Calculated properties

PBE gives orthorhombic VMnB [#63] a ΔEf of -0.49 eV per atom.
r²SCAN predicts that monoclinic Li₂AgF₆ [#14] has a ΔEf of -1.98 eV per atom.
r²SCAN predicts that tetragonal BaRh₂BiSb [#107] has a ΔEf of -0.63 eV per atom.
HSE06 predicts that Rb2NaP [P63/mmc] has a ΔEf of -0.25 eV per atom.
r2SCAN+rVV10 gives CuAlP2Se6 [P1] a ΔEf of -0.36 eV per atom.
r2SCAN+rVV10 gives monoclinic Sr₂(ClO₄)₄·5H₂O [#5] a ΔEf of -0.89 eV per atom.
r2SCAN+U gives orthorhombic NaTiF₄ [#43] a ΔEf of -3.46 eV per atom.
r²SCAN gives tetragonal Mg₂Ru₅Sn₃ [#123] a ΔEf of -0.05 eV per atom.